Crystal, Symmetry, Method, Workfunction [eV]
BaSiZn(10-12) surface, "P63/mmc, no. 194", DFT (PBE), 2.96